{"compound": "ordered In0.25Ga0.75Se0.75S0.25", "space_group": "P3m1", "system": "biaxial ε∥ = +2%, (0001) plane", "method": "LDA", "remark": "doubtful: the gap is so narrow that the bands may be inverted", "hole effective mass (harmonic mean over directions) [m₀]": 0.210}
{"compound": "MgO", "space_group": "Fm-3m", "system": "+3% uniaxial strain along [111]", "method": "GGA-PBE", "hole effective mass (harmonic mean over directions) [m₀]": 0.843, "strain energy Es [meV/atom]": 8.427, "tension-positive uniaxial stress [GPa]": 9.597}
{"compound": "GeSc2Te4", "space_group": "I-4m2", "method": "GGA-PBE", "remark": "doubtful: the gap is so narrow that the bands may be inverted", "hole effective mass (harmonic mean over directions) [m₀]": 0.229}
{"compound": "silicon pyrophosphate", "space_group": "P6_3/m", "method": "GGA-PBE", "hole effective mass (harmonic mean over directions) [m₀]": 1.882}
{"compound": "In3GaSe3S", "space_group": "P3m1", "method": "r2SCAN+rVV10", "hole effective mass (harmonic mean over directions) [m₀]": 0.263, "G_VRH [GPa]": 16.48, "E_Hill [GPa]": 41.62, "C11 [GPa]": 79.26, "C12 [GPa]": 26.13}
{"compound": "InBN2", "space_group": "P3m1", "method": "GGA-PBEsol", "hole effective mass (harmonic mean over directions) [m₀]": 0.379}
{"compound": "PtSnS2Se2", "system": "sheet, +2% in-plane uniaxial strain perpendicular to the shortest lattice vector, other dimensions fixed", "method": "rev-vdW-DF2", "hole effective mass (harmonic mean over directions) [m₀]": 0.431, "strain energy Es [meV/atom]": 3.581, "uniaxial membrane stress (negative in compression) [N/m]": 1.426}
{"compound": "NaLiMn2O4", "space_group": "P2", "method": "GGA-PBEsol", "hole effective mass (harmonic mean over directions) [m₀]": 0.898, "max. atomic spin moment ms [μ_B]": 2.991}
{"compound": "ordered W0.25Mo0.75S0.25Se1.75", "system": "sheet", "method": "WC", "hole effective mass (harmonic mean over directions) [m₀]": 0.547}
{"compound": "Al6PAs5", "space_group": "Pm", "system": "-4.5% (001) biaxial strain, out-of-plane dimension fixed", "method": "GGA-PBEsol", "hole effective mass (harmonic mean over directions) [m₀]": 0.278, "strain energy Es [meV/atom]": 58.15, "mean in-plane stress (negative in compression) [GPa]": -10.00}
{"compound": "CdZn3S4", "space_group": "P-43m", "method": "GLLB-SC", "hole effective mass (harmonic mean over directions) [m₀]": 0.421}
{"compound": "ordered Ga0.8Al0.2As", "space_group": "I-4", "method": "WC", "hole effective mass (harmonic mean over directions) [m₀]": 0.091}